Relaxed structures from a DFT study of CH3CH(CH3)OH adsorbed on Ru(0001) precovered with 0.6 cymene per nm²

They can include metastable forms and reference structures, such as a clean host or a free molecule. Learned potentials proposed many of the starting structures, and made any amorphous part.

A slab (C13H22ORu100), relaxed in rev-vdW-DF2 with the first 50 atoms held:
136
Lattice="13.5531 0 0 -6.7765 11.7373 0 0 0 25" pbc="T T F"
Ru 0 1.565 6
Ru 2.711 1.565 6
Ru 5.421 1.565 6
Ru 8.132 1.565 6
Ru 10.842 1.565 6
Ru -1.355 3.912 6
Ru 1.355 3.912 6
Ru 4.066 3.912 6
Ru 6.777 3.912 6
Ru 9.487 3.912 6
Ru -2.711 6.26 6
Ru 0 6.26 6
Ru 2.711 6.26 6
Ru 5.421 6.26 6
Ru 8.132 6.26 6
Ru -4.066 8.607 6
Ru -1.355 8.607 6
Ru 1.355 8.607 6
Ru 4.066 8.607 6
Ru 6.776 8.607 6
Ru -5.421 10.955 6
Ru -2.711 10.955 6
Ru 0 10.955 6
Ru 2.711 10.955 6
Ru 5.421 10.955 6
Ru 1.355 0.782 8.138
Ru 4.066 0.782 8.138
Ru 6.777 0.782 8.138
Ru 9.487 0.782 8.138
Ru 12.198 0.782 8.138
Ru 0 3.13 8.138
Ru 2.711 3.13 8.138
Ru 5.421 3.13 8.138
Ru 8.132 3.13 8.138
Ru 10.843 3.13 8.138
Ru -1.355 5.477 8.138
Ru 1.355 5.477 8.138
Ru 4.066 5.477 8.138
Ru 6.777 5.477 8.138
Ru 9.487 5.477 8.138
Ru -2.711 7.825 8.138
Ru 0 7.825 8.138
Ru 2.711 7.825 8.138
Ru 5.421 7.825 8.138
Ru 8.132 7.825 8.138
Ru -4.066 10.172 8.138
Ru -1.355 10.172 8.138
Ru 1.355 10.172 8.138
Ru 4.066 10.172 8.138
Ru 6.777 10.172 8.138
Ru 5.418 6.262 10.248
Ru -0.003 1.566 10.266
Ru 2.709 1.565 10.276
Ru 5.418 1.565 10.283
Ru 8.133 1.569 10.274
Ru 10.842 1.567 10.277
Ru -1.359 3.909 10.28
Ru 1.351 3.915 10.27
Ru 4.07 3.915 10.275
Ru 6.773 3.911 10.278
Ru 9.485 3.913 10.27
Ru -2.714 6.257 10.271
Ru -0.002 6.259 10.272
Ru 2.71 6.258 10.277
Ru 8.131 6.264 10.277
Ru -4.067 8.61 10.284
Ru -1.357 8.607 10.276
Ru 1.351 8.611 10.283
Ru 4.067 8.611 10.277
Ru 6.777 8.603 10.278
Ru -5.422 10.956 10.276
Ru -2.713 10.956 10.273
Ru -0.001 10.955 10.275
Ru 2.709 10.957 10.274
Ru 5.418 10.957 10.272
Ru 1.356 0.784 12.342
Ru 4.061 0.789 12.34
Ru 6.781 0.784 12.341
Ru 9.469 0.761 12.335
Ru 12.209 0.763 12.335
Ru 0.029 3.137 12.331
Ru 2.681 3.104 12.333
Ru 8.141 3.098 12.325
Ru -1.341 5.501 12.335
Ru 1.317 5.455 12.33
Ru 9.524 5.484 12.324
Ru -2.708 7.816 12.343
Ru -0.023 7.822 12.337
Ru -4.074 10.173 12.341
Ru -1.354 10.172 12.339
Ru 1.343 10.194 12.337
Ru 4.066 10.216 12.329
Ru 6.786 10.21 12.334
Ru 5.425 3.078 12.355
Ru 10.842 3.123 12.386
Ru 4.037 5.458 12.365
Ru 6.816 5.456 12.402
Ru 8.18 7.846 12.355
Ru 2.669 7.851 12.361
Ru 5.424 7.862 12.367
H 2.307 8.044 14.205
C 5.5 4.795 14.41
C 6.747 6.896 14.417
C 4.246 5.518 14.525
C 6.777 5.457 14.545
C 5.51 7.649 14.53
H -1.734 3.821 14.613
C 4.247 6.959 14.608
H 11.942 1.332 14.745
O 11.042 3.217 14.665
H 5.467 3.725 14.682
H 7.669 7.437 14.69
H 3.402 4.965 14.935
H 5.591 8.656 14.938
H 7.978 3.708 14.98
H 8.885 5.241 15.008
H 9.48 1.149 15.089
C 3.001 7.696 15.074
H 3.833 9.725 15.139
C 7.915 4.776 15.257
H 1.652 5.978 15.295
C 11.424 2.032 15.442
C 3.29 9.018 15.788
C 10.144 1.397 15.936
C 2.037 6.824 15.885
H -0.254 2.888 16.109
H 2.34 9.501 16.06
H 1.167 7.426 16.186
H 7.777 4.836 16.353
H 10.371 0.462 16.471
C -1.167 2.445 16.538
H 9.607 2.076 16.615
H 3.876 8.849 16.706
H 2.528 6.437 16.792
H -0.866 1.564 17.123
H -1.636 3.174 17.218

A slab (C13H22ORu100), relaxed in rev-vdW-DF2 with the first 50 atoms held:
136
Lattice="13.5531 0 0 -6.7765 11.7373 0 0 0 25" pbc="T T F"
Ru 0 1.565 6
Ru 2.711 1.565 6
Ru 5.421 1.565 6
Ru 8.132 1.565 6
Ru 10.842 1.565 6
Ru -1.355 3.912 6
Ru 1.355 3.912 6
Ru 4.066 3.912 6
Ru 6.777 3.912 6
Ru 9.487 3.912 6
Ru -2.711 6.26 6
Ru 0 6.26 6
Ru 2.711 6.26 6
Ru 5.421 6.26 6
Ru 8.132 6.26 6
Ru -4.066 8.607 6
Ru -1.355 8.607 6
Ru 1.355 8.607 6
Ru 4.066 8.607 6
Ru 6.776 8.607 6
Ru -5.421 10.955 6
Ru -2.711 10.955 6
Ru 0 10.955 6
Ru 2.711 10.955 6
Ru 5.421 10.955 6
Ru 1.355 0.782 8.138
Ru 4.066 0.782 8.138
Ru 6.777 0.782 8.138
Ru 9.487 0.782 8.138
Ru 12.198 0.782 8.138
Ru 0 3.13 8.138
Ru 2.711 3.13 8.138
Ru 5.421 3.13 8.138
Ru 8.132 3.13 8.138
Ru 10.843 3.13 8.138
Ru -1.355 5.477 8.138
Ru 1.355 5.477 8.138
Ru 4.066 5.477 8.138
Ru 6.777 5.477 8.138
Ru 9.487 5.477 8.138
Ru -2.711 7.825 8.138
Ru 0 7.825 8.138
Ru 2.711 7.825 8.138
Ru 5.421 7.825 8.138
Ru 8.132 7.825 8.138
Ru -4.066 10.172 8.138
Ru -1.355 10.172 8.138
Ru 1.355 10.172 8.138
Ru 4.066 10.172 8.138
Ru 6.777 10.172 8.138
Ru 5.418 6.262 10.248
Ru -0.003 1.566 10.267
Ru 2.709 1.565 10.276
Ru 5.418 1.565 10.283
Ru 8.133 1.57 10.274
Ru 10.843 1.567 10.277
Ru -1.359 3.909 10.28
Ru 1.351 3.915 10.27
Ru 4.07 3.915 10.275
Ru 6.773 3.912 10.278
Ru 9.485 3.913 10.27
Ru -2.714 6.257 10.271
Ru -0.002 6.259 10.272
Ru 2.71 6.258 10.277
Ru 8.131 6.264 10.277
Ru -4.067 8.61 10.284
Ru -1.357 8.607 10.276
Ru 1.351 8.611 10.283
Ru 4.067 8.611 10.277
Ru 6.776 8.603 10.278
Ru -5.422 10.956 10.276
Ru -2.713 10.956 10.273
Ru -0.001 10.956 10.275
Ru 2.709 10.957 10.274
Ru 5.418 10.957 10.272
Ru 1.355 0.784 12.342
Ru 4.061 0.789 12.34
Ru 6.781 0.785 12.341
Ru 9.47 0.762 12.335
Ru 12.209 0.764 12.335
Ru 0.029 3.137 12.332
Ru 2.681 3.104 12.333
Ru 8.141 3.098 12.325
Ru -1.341 5.501 12.335
Ru 1.316 5.455 12.33
Ru 9.524 5.484 12.324
Ru -2.708 7.816 12.343
Ru -0.024 7.822 12.337
Ru -4.074 10.173 12.341
Ru -1.354 10.172 12.339
Ru 1.343 10.194 12.337
Ru 4.066 10.216 12.329
Ru 6.786 10.21 12.334
Ru 5.425 3.078 12.355
Ru 10.842 3.124 12.386
Ru 4.037 5.458 12.365
Ru 6.816 5.457 12.401
Ru 8.18 7.846 12.355
Ru 2.669 7.851 12.362
Ru 5.424 7.862 12.367
H 2.305 8.045 14.204
C 5.497 4.797 14.41
C 6.746 6.897 14.417
C 4.244 5.521 14.525
C 6.776 5.458 14.544
C 5.51 7.651 14.53
H -1.746 3.831 14.616
C 4.247 6.962 14.607
O 11.03 3.225 14.664
H 5.465 3.727 14.682
H 7.669 7.437 14.69
H 11.949 1.351 14.771
H 3.4 4.968 14.935
H 5.592 8.658 14.938
H 7.974 3.708 14.977
H 8.883 5.24 15.007
H 9.481 1.142 15.063
C 3.001 7.7 15.073
H 3.833 9.73 15.133
C 7.913 4.776 15.256
H 1.652 5.982 15.3
C 11.408 2.047 15.454
C 3.29 9.024 15.784
C 10.125 1.4 15.923
C 2.038 6.83 15.888
H 2.34 9.508 16.054
H -0.296 2.929 16.161
H 1.169 7.432 16.189
H 7.776 4.835 16.352
H 10.35 0.47 16.466
H 9.566 2.077 16.587
C -1.214 2.476 16.57
H 3.876 8.858 16.702
H 2.532 6.444 16.795
H -0.916 1.602 17.167
H -1.708 3.202 17.235

A slab (C13H22ORu100), relaxed in rev-vdW-DF2 with the first 50 atoms held:
136
Lattice="13.5531 0 0 -6.7765 11.7373 0 0 0 25" pbc="T T F"
Ru 0 1.565 6
Ru 2.711 1.565 6
Ru 5.421 1.565 6
Ru 8.132 1.565 6
Ru 10.842 1.565 6
Ru -1.355 3.912 6
Ru 1.355 3.912 6
Ru 4.066 3.912 6
Ru 6.777 3.912 6
Ru 9.487 3.912 6
Ru -2.711 6.26 6
Ru 0 6.26 6
Ru 2.711 6.26 6
Ru 5.421 6.26 6
Ru 8.132 6.26 6
Ru -4.066 8.607 6
Ru -1.355 8.607 6
Ru 1.355 8.607 6
Ru 4.066 8.607 6
Ru 6.776 8.607 6
Ru -5.421 10.955 6
Ru -2.711 10.955 6
Ru 0 10.955 6
Ru 2.711 10.955 6
Ru 5.421 10.955 6
Ru 1.355 0.782 8.138
Ru 4.066 0.782 8.138
Ru 6.777 0.782 8.138
Ru 9.487 0.782 8.138
Ru 12.198 0.782 8.138
Ru 0 3.13 8.138
Ru 2.711 3.13 8.138
Ru 5.421 3.13 8.138
Ru 8.132 3.13 8.138
Ru 10.843 3.13 8.138
Ru -1.355 5.477 8.138
Ru 1.355 5.477 8.138
Ru 4.066 5.477 8.138
Ru 6.777 5.477 8.138
Ru 9.487 5.477 8.138
Ru -2.711 7.825 8.138
Ru 0 7.825 8.138
Ru 2.711 7.825 8.138
Ru 5.421 7.825 8.138
Ru 8.132 7.825 8.138
Ru -4.066 10.172 8.138
Ru -1.355 10.172 8.138
Ru 1.355 10.172 8.138
Ru 4.066 10.172 8.138
Ru 6.777 10.172 8.138
Ru 5.418 6.262 10.248
Ru -0.003 1.566 10.274
Ru 2.708 1.567 10.276
Ru 5.42 1.567 10.285
Ru 8.134 1.568 10.278
Ru 10.845 1.565 10.271
Ru -1.355 3.91 10.274
Ru 1.352 3.915 10.268
Ru 4.069 3.914 10.276
Ru 6.771 3.913 10.276
Ru 9.485 3.914 10.266
Ru -2.712 6.256 10.284
Ru -0.002 6.258 10.269
Ru 2.708 6.257 10.279
Ru 8.131 6.262 10.27
Ru -4.066 8.608 10.288
Ru -1.359 8.605 10.284
Ru 1.347 8.61 10.288
Ru 4.065 8.612 10.278
Ru 6.777 8.602 10.282
Ru -5.423 10.958 10.272
Ru -2.714 10.954 10.267
Ru -0.002 10.957 10.274
Ru 2.71 10.957 10.271
Ru 5.414 10.958 10.266
Ru 1.359 0.782 12.341
Ru 4.063 0.783 12.343
Ru 6.78 0.783 12.343
Ru 9.487 0.78 12.341
Ru 12.199 0.783 12.342
Ru 0.002 3.131 12.343
Ru 2.683 3.108 12.332
Ru 8.164 3.099 12.33
Ru 10.847 3.123 12.337
Ru 9.52 5.44 12.323
Ru -1.342 5.454 12.336
Ru 1.319 5.455 12.333
Ru -0.002 7.822 12.333
Ru 8.15 7.85 12.348
Ru -4.085 10.194 12.331
Ru -1.349 10.196 12.332
Ru 1.342 10.195 12.336
Ru 4.066 10.219 12.331
Ru 6.784 10.211 12.329
Ru 5.423 3.082 12.355
Ru 4.04 5.461 12.363
Ru 6.823 5.452 12.415
Ru -2.706 7.815 12.382
Ru 2.667 7.851 12.359
Ru 5.423 7.863 12.369
H 2.339 8.01 14.239
C 5.529 4.81 14.417
C 6.798 6.898 14.408
C 4.28 5.546 14.519
C 5.568 7.663 14.535
C 6.812 5.46 14.556
C 4.303 6.988 14.615
H -2.931 8.977 14.62
H 5.485 3.742 14.69
H 7.728 7.429 14.682
O -2.815 7.999 14.669
H 3.433 5.003 14.937
H -0.748 7.841 14.883
H 5.662 8.671 14.938
H 7.991 3.708 15.043
H 8.912 5.233 15.024
H -1.826 5.599 15.062
C 3.068 7.734 15.098
H 3.895 9.769 15.058
C 7.939 4.783 15.288
H 1.722 6.032 15.447
C -1.652 7.708 15.517
C 3.363 9.088 15.743
C -1.77 6.262 15.943
C 2.163 6.88 15.994
H 2.417 9.583 16.007
H -1.525 9.73 16.296
H 7.801 4.88 16.382
H 1.334 7.499 16.364
H -0.889 5.966 16.531
H -2.673 6.108 16.554
C -1.623 8.698 16.667
H 3.963 8.966 16.66
H 2.721 6.494 16.862
H -0.764 8.492 17.322
H -2.541 8.621 17.27

A slab (C13H22ORu100), relaxed in rev-vdW-DF2 with the first 50 atoms held:
136
Lattice="13.5531 0 0 -6.7765 11.7373 0 0 0 25" pbc="T T F"
Ru 0 1.565 6
Ru 2.711 1.565 6
Ru 5.421 1.565 6
Ru 8.132 1.565 6
Ru 10.842 1.565 6
Ru -1.355 3.912 6
Ru 1.355 3.912 6
Ru 4.066 3.912 6
Ru 6.777 3.912 6
Ru 9.487 3.912 6
Ru -2.711 6.26 6
Ru 0 6.26 6
Ru 2.711 6.26 6
Ru 5.421 6.26 6
Ru 8.132 6.26 6
Ru -4.066 8.607 6
Ru -1.355 8.607 6
Ru 1.355 8.607 6
Ru 4.066 8.607 6
Ru 6.776 8.607 6
Ru -5.421 10.955 6
Ru -2.711 10.955 6
Ru 0 10.955 6
Ru 2.711 10.955 6
Ru 5.421 10.955 6
Ru 1.355 0.782 8.138
Ru 4.066 0.782 8.138
Ru 6.777 0.782 8.138
Ru 9.487 0.782 8.138
Ru 12.198 0.782 8.138
Ru 0 3.13 8.138
Ru 2.711 3.13 8.138
Ru 5.421 3.13 8.138
Ru 8.132 3.13 8.138
Ru 10.843 3.13 8.138
Ru -1.355 5.477 8.138
Ru 1.355 5.477 8.138
Ru 4.066 5.477 8.138
Ru 6.777 5.477 8.138
Ru 9.487 5.477 8.138
Ru -2.711 7.825 8.138
Ru 0 7.825 8.138
Ru 2.711 7.825 8.138
Ru 5.421 7.825 8.138
Ru 8.132 7.825 8.138
Ru -4.066 10.172 8.138
Ru -1.355 10.172 8.138
Ru 1.355 10.172 8.138
Ru 4.066 10.172 8.138
Ru 6.777 10.172 8.138
Ru 5.418 1.567 10.249
Ru -0.002 1.564 10.272
Ru 2.708 1.564 10.279
Ru 8.13 1.567 10.276
Ru 10.842 1.562 10.277
Ru -1.356 3.913 10.28
Ru 1.35 3.915 10.284
Ru 4.066 3.916 10.28
Ru 6.775 3.908 10.277
Ru 9.486 3.914 10.284
Ru -2.713 6.263 10.281
Ru 0 6.263 10.271
Ru 2.711 6.261 10.272
Ru 5.415 6.261 10.268
Ru 8.131 6.263 10.27
Ru -4.068 8.608 10.28
Ru -1.355 8.608 10.289
Ru 1.358 8.61 10.279
Ru 4.068 8.611 10.272
Ru 6.774 8.608 10.271
Ru -5.423 10.957 10.272
Ru -2.708 10.955 10.27
Ru -0.006 10.955 10.278
Ru 2.711 10.956 10.263
Ru 5.418 10.953 10.271
Ru 1.316 0.757 12.33
Ru 9.53 0.771 12.33
Ru 12.201 0.784 12.343
Ru -0.023 3.129 12.338
Ru 10.842 3.122 12.342
Ru -1.345 5.457 12.334
Ru 1.345 5.498 12.338
Ru 4.067 5.524 12.331
Ru 6.787 5.516 12.335
Ru 9.463 5.463 12.331
Ru 0.032 7.833 12.333
Ru 2.713 7.821 12.343
Ru 5.423 7.822 12.342
Ru 8.108 7.825 12.333
Ru -1.341 10.148 12.346
Ru 1.39 10.145 12.329
Ru -4.112 10.165 12.326
Ru 4.07 10.169 12.34
Ru 6.775 10.173 12.34
Ru 4.034 0.76 12.368
Ru 6.819 0.759 12.409
Ru 2.668 3.155 12.364
Ru 5.423 3.166 12.366
Ru 8.177 3.152 12.354
Ru -2.704 7.827 12.378
H 2.303 3.367 14.201
C 5.489 0.092 14.408
C 6.73 2.197 14.42
C 4.233 0.812 14.528
C 5.49 2.947 14.526
C 6.765 0.759 14.552
C 4.229 2.252 14.606
H 7.649 2.74 14.697
H -3.787 7.531 14.66
O -2.847 7.825 14.66
H -1.319 10.759 14.683
H -1.767 6.043 14.799
H 3.39 0.256 14.937
H 5.567 3.954 14.937
H -0.261 8.013 15.041
H 1.189 10.757 15.032
H 8.861 0.559 15.064
C 2.981 2.987 15.071
H 1.624 1.267 15.241
H 3.817 5.015 15.194
C 7.889 0.089 15.296
C -2.057 6.886 15.467
C 1.999 2.105 15.849
C 3.27 4.29 15.819
C -0.818 7.628 15.914
H 1.123 2.704 16.139
H 2.32 4.767 16.1
H 9.757 5.824 16.207
H 7.723 0.162 16.388
H -0.148 6.949 16.463
C -2.915 6.357 16.6
H -1.083 8.475 16.565
H 3.851 4.096 16.735
H 2.47 1.705 16.761
H -2.336 5.645 17.206
H -3.253 7.177 17.252
